Calculated properties

MgAl₂Se₄(0001) (R3̄m) grown on SrY₂O₄(001) (Pnma)
functional: r2SCAN+rVV10 with HSE06 band edges
valence band offset E_v(film) − E_v(substrate): 0.92 eV
conduction band offset E_c(film) − E_c(substrate): -2.42 eV

film of largely disordered Sc₃Ni on amorphous Al₂O₃, with 7 O/nm² at the interface
functional: r²SCAN
remark: a learned potential made the glass; this method failed its lab check
effective metal work function: 2.944 eV

Fm-3m TiN(100) on Pm-3m Ca3SnO(100)
functional: r2SCAN+rVV10
remark: this method failed a lab check: work of separation
W_sep: 0.77 J/m²

amorphous Dy₀.₆Si₀.₄O₁.₂₄N₀.₃₁ in contact with GaN
functional: dielectric-dependent PBE0
remark: a learned potential made the glass; 4f levels left out
theoretical dielectric film band gap (E_g): 5.349 eV

Cu(111) in contact with RhSi(110)
functional: r2SCAN+rVV10
W_sep: 3.06 J/m²
effective work of adhesion min(W_sep, 2γ_metal): 3.06 J/m²
θ_c: 49 degrees
separation between the metal and substrate slabs: 1.65 angstrom

Li on SiGe(110)
functional: r²SCAN
γ_int: -1.24 J/m²

Zr₂Ni(110) (I4/mcm)/ThO₂(111) (Fm3̄m)
functional: r2SCAN+rVV10
remark: this method failed a lab check: work of separation
W_sep: 1.65 J/m²

β-AlGaO3/β-Al0.75In0.25GaO3 on β-AlGaO3(−201)
functional: a dielectric-dependent hybrid + SOC
conduction band offset E_c(second layer) − E_c(first layer): -0.382 eV
theoretical band gap of the first layer: 6.335 eV
theoretical band gap of the second layer: 5.637 eV